## beta-Si₃N₄ (0001) surface, 6.0 NH₂/nm² + 6.0 NH/nm², reaction N-H* + N-Hf(NH2)3* → (N)2Hf(NH2)2* + NH3 (condensation; following N-H* + HfCl4 → N-HfCl3* + HCl and then N-HfCl3* + NH3 → N-HfCl2(NH2)* + HCl and then N-HfCl2(NH2)* + NH3 → N-HfCl(NH2)2* + HCl and then N-HfCl(NH2)2* + NH3 → N-Hf(NH2)3* + HCl; the grafted Hf is bonded to one N and two NH2 of the surface), 1.50 nm² surface cell
r²SCAN+rVV10 results
TS distance between the H and N atoms that become bonded: 1.33 Å
d(N–H) at the TS (bond cleaved): 1.26 Å
d(Hf–N) at the TS (bond cleaved): 2.26 Å
ν_i(TS), lower bound: 1086 cm-1